diamond cubic silicon, vacancy–oxygen defect pair (v_Si–Oᵢ), charge +1, spin 1/2, about C2v symmetry, nucleus: Si with 3 Si at 2.32 to 2.33 Å, with the most spin, mean of 2 alike / DD-PBE0 on HSE06 geometries (remark: the isotropic part lacks core polarization) / isotropic part of the ²⁹Si hyperfine tensor -52.9 MHz / ²⁹Si anisotropic hyperfine parameter b (with A∥ = a + 2b) -30.9 MHz
alpha-quartz silica, oxygen vacancy defect (v_O), charge +1, spin 1/2, about C1 symmetry, nucleus: Si with 4 O at 1.58 to 1.82 Å, part of the defect, 4.45 Å from the atom with the most spin / HSE06 (remark: this charge is never the stable one; the isotropic part lacks core polarization) / isotropic part of the ²⁹Si hyperfine tensor 0.11 MHz / ²⁹Si anisotropic hyperfine parameter b (with A∥ = a + 2b) -0.27 MHz
zinc-blende SiGe [F-43m], phosphorus–vacancy defect pair (P_Ge–v_Si), an ordered alloy, charge 0, spin 1/2, about Cs symmetry, nucleus: Si with 4 Ge at 2.39 to 2.43 Å, 5.91 Å from the atom with the most spin, mean of 2 alike / r²SCAN on HSE06 geometries (remark: the isotropic part lacks core polarization) / isotropic part of the ²⁹Si hyperfine tensor -23.1 MHz / ²⁹Si anisotropic hyperfine parameter b (with A∥ = a + 2b) -4.17 MHz
β-silicon nitride, germanium–vacancy defect pair (Ge_Si–v_Si), charge -1, spin 1/2, about C1 symmetry, nucleus: Si with 4 N at 1.69 to 1.74 Å, 1.69 Å from the atom with the most spin / HSE06 (remark: the isotropic part lacks core polarization) / isotropic part of the ²⁹Si hyperfine tensor 24.3 MHz / ²⁹Si anisotropic hyperfine parameter b (with A∥ = a + 2b) -2.58 MHz
4H-SiC [P63mc], interstitial C next to interstitial C, 4H polytype, charge +1, spin 1/2, about Cs symmetry, nucleus: Si with 4 C at 1.81 to 1.86 Å, 2.68 Å from the atom with the most spin / DD-PBE0 on HSE06 geometries (remark: the isotropic part lacks core polarization) / isotropic part of the ²⁹Si hyperfine tensor -37.6 MHz / ²⁹Si anisotropic hyperfine parameter b (with A∥ = a + 2b) -18.6 MHz
hafnon (hafnium silicate), nitrogen–hydrogen defect pair (N_O–Hᵢ), charge +1, spin 1/2, about C1 symmetry, nucleus: Si with 3 O at 1.60 to 1.61 Å and 1 N at 1.75 Å, 1.75 Å from the atom with the most spin / HSE06 (remark: this charge is never the stable one; the isotropic part lacks core polarization) / isotropic part of the ²⁹Si hyperfine tensor 28.5 MHz / ²⁹Si anisotropic hyperfine parameter b (with A∥ = a + 2b) -0.31 MHz
Si2N2O [Cmc21], C on N's site, charge 0, spin 1/2, about C1 symmetry, nucleus: Si with 1 O at 1.63 Å, 2 N at 1.72 to 1.73 Å and 1 C at 1.80 Å, 1.8 Å from the atom with the most spin, mean of 2 alike / r²SCAN on HSE06 geometries (remark: the isotropic part lacks core polarization) / isotropic part of the ²⁹Si hyperfine tensor 37.9 MHz / ²⁹Si anisotropic hyperfine parameter b (with A∥ = a + 2b) -1.11 MHz